Compound	Method	Remark	Excess energy of Re on a substitutional site over the most favorable Re configuration there [eV]	Relative stability of the Re_Mo–V_Mo pair (energy above the most stable Re state there) [eV]
diffusive transport of Re in a bulk bcc Mo matrix	RPBE	the same calculation in r2SCAN missed its lab check	0.00	2.60